First-principles data

According to BEEF-vdW on rev-vdW-DF2 geometries, an ordered monolayer of the aminosilane C14H16F17NSi (O-H* + R-SiMe2(NMe2) → O-SiMe2R* + HNMe2, R = 1H,1H,2H,2H-perfluorodecyl) on OH-terminated α-quartz SiO₂(0001) with 9.7 geminal OH groups per nm² (3.25 molecules/nm², 2 per cell) (remark: this kind of calculation missed its lab check; such changes were mostly too negative) has a work function change upon coating (vacuum level shift, no band bending) of 0.50 eV.
According to DFT-r2SCAN, polar orthorhombic (Pca21) Hf0.5Zr0.5O2 with Gd on 6.25% of the cation sites and compensating vacancies on 1.56% of the O sites ((111) film at -2% biaxial strain, one quasi-random Hf15Zr15Gd2O63 cell, uniform polarization reversal with oxygen crossing the cation planes, through Pbcm) (remark: the same calculation in r2SCAN+rVV10 missed its lab check; real films switch at far lower fields) has an ideal coercive field from the steepest point of the switching energy profile, forward of 16.3 MV/cm and a homogeneous-switching coercive field from the path's steepest slope, backward of 15.5 MV/cm.
At the r2SCAN+rVV10 level, the reaction Ge2H6(g) → GeH3* + GeH3* (dissociative adsorption) at the two atoms of one dimer (bare Ge and bare Ge) on 2×1-reconstructed Ge(001), otherwise Cl-terminated (A = 2.56 nm² per surface cell) shows a newly formed Ge–Ge bond length in the product (shorter of two) of 2.44 Å and a maximum length of the two newly formed Ge-Ge bonds in the product state of 2.44 Å.
At the rev-vdW-DF2 level, NH₃* on Al-terminated θ-CuAl₂(001) (in-plane cell area 1.46 nm²) (remark: at best metastable in rev-vdW-DF2; the program warned about an electronic state) shows a work function at a coverage of 6.8 per nm² of 2.26 eV and a Bader net charge per adsorbed species (mean) at 6.8/nm² of -0.24 e.